elemental silicon (Si), interstitial F atom neighboring substitutional C, charge -1, Cs but nearly C2v symmetry, atom: the defect's F, with 2 Si as neighbours by r²SCAN → on-site force constant along the stiffest axis (all other atoms fixed) 7.69 eV/Å², middle eigenvalue of the on-site force-constant matrix with all other atoms held fixed 4.52 eV/Å², on-site force constant along the softest direction (all other atoms fixed) 4.40 eV/Å²
m-hafnium(IV) oxide, interstitial H atom neighboring In substituting for Hf, charge 0, C1 symmetry, atom: the defect's H, with 1 O and 1 Hf as neighbours by r²SCAN → on-site force constant along the stiffest axis (all other atoms fixed) 44.7 eV/Å², middle eigenvalue of the on-site force-constant matrix with all other atoms held fixed 3.05 eV/Å², on-site force constant along the softest direction (all other atoms fixed) 2.00 eV/Å², ΔZPE (H − D, harmonic approximation) 90 meV
4H-carborundum, interstitial O atom neighboring B substituting for C, 4H polytype, charge -1, Cs symmetry, atom: the defect's B, with 1 O and 3 Si as neighbours by r²SCAN → on-site force constant along the stiffest axis (all other atoms fixed) 37.4 eV/Å², middle eigenvalue of the on-site force-constant matrix with all other atoms held fixed 28.5 eV/Å², on-site force constant along the softest direction (all other atoms fixed) 23.1 eV/Å²
beta-trisilicon tetranitride, interstitial O atom neighboring an interstitial O atom, charge 0, C1 symmetry, atom: the defect's N, with 1 N and 1 Si as neighbours by r²SCAN (remark: further local modes may be missing) → on-site force constant along the stiffest axis (all other atoms fixed) 78.0 eV/Å², middle eigenvalue of the on-site force-constant matrix with all other atoms held fixed 19.6 eV/Å², on-site force constant along the softest direction (all other atoms fixed) 10.3 eV/Å²
alpha-quartz SiO2 (space group P3221), interstitial C, charge -1, C1 symmetry, atom: the defect's C, with 1 O and 2 Si as neighbours by r²SCAN → on-site force constant along the stiffest axis (all other atoms fixed) 45.5 eV/Å², middle eigenvalue of the on-site force-constant matrix with all other atoms held fixed 39.4 eV/Å², on-site force constant along the softest direction (all other atoms fixed) 7.57 eV/Å²